DFT results

PBE+D3(BJ) predicts that Sc$_{4}$SbAs$_{3}$Se$_{8}$Te$_{4}$ [R3m, no. 160] has a harmonic mean of the directional hole effective masses of 0.158 m_0 and a ΔE$_{mix}$ vs. R3m ScSbSe$_{2}$Te and R3m ScAsSe$_{2}$Te of 1.547 meV atom⁻¹.